Computed values

Within r2SCAN with HSE06 band edges, a Fe substitutional on Y (Fe_Y) in cubic Y2O3 [Ia-3, No. 206] (site 8a, first shell 6 × O at 2.28 Å on average, in the dopant's best-case growth limit, with Fe at -2.75 eV and Y at -8.04 eV versus their elemental reference phases) (remark: not checked against measurements) is found to have a formation energy with the Fermi level at midgap of 1.23 eV. A Re substitutional on Al (Re_Al) in ordered AlSb0.75As0.25 [P-43m, No. 215] (ordered compound, μi set to the pure elements) was studied in hybrid DFT (HSE06) (remark: a hybrid suits this metal reservoir poorly; not checked against measurements), where its formation energy with the Fermi level at midgap equals 3.80 eV, its most stable charge state with the Fermi level at midgap equals 0.00 e, its defect formation energy at the valence band maximum (q = +1) equals 3.44 eV, its defect formation energy at the valence band maximum (q = 0) equals 3.80 eV and its defect formation energy at the valence band maximum (q = -1) equals 5.01 eV.